Simulation summary

DFT-PBEsol run on Pb₇SnS₈ (No. 225) finished: bulk modulus B0 = 60 GPa
DFT (r2SCAN) run on Au2HgGeTeSSe2 (P1) (remark: doubtful: it relaxed to a cell whose proportions differ from the given one's by over 8%) finished: bulk modulus B0 = 22 GPa
DFT-PBEsol run on SrZnP (No. 12) finished: bulk modulus B0 = 56 GPa
PET-OMAD-S (machine-learned potential) run on LiScRhSb (F-43m) finished: bulk modulus B0 = 112 GPa
PET-OMAD-S (machine-learned potential) run on BaSrBi₂S₅ (No. 8) finished: bulk modulus B0 = 51 GPa
DFT-PBEsol run on Hf₃SnC (No. 221) finished: bulk modulus B0 = 153 GPa
HSE03 run on MgAgScTe₃ (No. 8) finished: bulk modulus B0 = 38 GPa
DFT-PBEsol run on Ba₂SrV₂O₈ (No. 166) finished: bulk modulus B0 = 82 GPa
SevenNet-l3i5 (machine-learned potential) run on VPd (No. 10) finished: bulk modulus B0 = 194 GPa
DFT-PBEsol run on CuAu-ordered Ga₂AsSb finished: bulk modulus B0 = 59 GPa
DFT-PBEsol run on Fe₂Ni₃Au (No. 123) finished: bulk modulus B0 = 205 GPa
DFT (r2SCAN) run on BiGaF₆ (No. 148) finished: bulk modulus B0 = 20 GPa
SevenNet-l3i5 (machine-learned potential) run on BaCaAu₂Ag₂ (No. 164) finished: bulk modulus B0 = 47 GPa
DFT-PBEsol run on Zr₃Ti₃Sn₂Si (No. 189) finished: bulk modulus B0 = 125 GPa
DFT (LDA) run on TeSO₆ (No. 148) finished: bulk modulus B0 = 151 GPa
MACE-MPA-0+D3(BJ) (machine-learned potential) run on ScSb₃STe₅ (No. 6) finished: bulk modulus B0 = 29 GPa